We ran r²SCAN+rVV10 on Ge3Se2Sn3Te4 (Cm) (at 3 GPa) and found that its lowest optical phonon at the zone centre (negative if imaginary) is 46.69 cm⁻¹.
We ran optB86b-vdW on AsB4InPSb3 (P1) (remark: doubtful: it includes the strain energy of another functional's geometry) and found that its energy of mixing from InB4PSb4 and InB4PAs4 in the I-4 structure is 15.67 meV/atom.